Q: What does PBEsol give for Ti3SiO8 (P3m1, no. 156)?
A: The ΔEf is -2.99 eV atom⁻¹.